Q: What does LAK + defect scattering theory give for the C-vacancy pair (Cᵢ–V_{Rh}) in Rh₂Si [Pnma, #62] (vacancy on the 4c Rh site whose nearest neighbor is Si at 2.39 Å) (remark: not checked against measurements)?
A: The residual resistivity in the dilute limit (averaged over directions) is 67.7 μΩ cm per at.%.

Task: estimate the RPBE + defect scattering theory result for P on Si's site near Si on Rh's site in RhSi [Pnma, #62] (remark: not checked against measurements; only the initial slope, as a whole at.% may add far less).
Answer: residual resistivity in the dilute limit (averaged over directions) 233 μΩ cm per at.%

Task: estimate the PBEsol + defect scattering theory result for an added Cl atom in CoSi2 [Fm-3m] (having taken the site of one Co, which it pushed off) (remark: not checked against measurements; less reliable, as a host atom has left its site; probably only metastable against splitting into two defects).
Answer: residual resistivity in the dilute limit 22.1 μΩ cm per at.%

Task: estimate the RPBE + defect scattering theory result for the N-vacancy pair (Nᵢ–V_{Al}) in LaAl₂ [Fd3̄m, #227] (remark: not checked against measurements).
Answer: residual resistivity in the dilute limit 43.5 μΩ cm per at.%

Q: What does RPBE + defect scattering theory give for the O-vacancy pair (Oᵢ–V_{Ti}) in TiAl₂ [Cmmm, #65] (with the a axis shorter than b) (remark: not checked against measurements)?
A: The residual resistivity in the dilute limit (averaged over directions) is 58.8 μΩ cm per at.%.

Q: What does LAK + defect scattering theory give for the C-vacancy pair (Cᵢ–V_{Al}) in LiAl₃ [Pm3̄m, #221] (in a hole beside the vacant site) (remark: not checked against measurements)?
A: The residual resistivity in the dilute limit is 12.2 μΩ cm per at.%.

Q: What does RPBE + defect scattering theory give for the rearranged defect that replaces one Ti with B in TiSi [Pnma] (remark: not checked against measurements; only the initial slope, as a whole at.% may add far less; less reliable, as a host atom has left its site)?
A: The residual resistivity in the dilute limit (averaged over directions) is 76.8 μΩ cm per at.%.

Q: What does PBEsol + defect scattering theory give for interstitial O next to a vacancy of Al in Al3Nb [I4/mmm] (vacancy on the 4d Al site, D022 structure) (remark: not checked against measurements; only the initial slope, as a whole at.% may add far less)?
A: The residual resistivity in the dilute limit (averaged over directions) is 173 μΩ cm per at.%.